Calculated properties

r2SCAN predicts that P on an Al site at the Σ9 (221)[1-10] symmetric tilt grain boundary of CsCl-structured NiAl (replacing the least crowded aluminum atom, one solute atom for every 0.74 nm²) (remark: not checked against measurements) has a ΔE_seg from a substitutional site in bulk NiAl (negative = attractive) of -0.68 eV.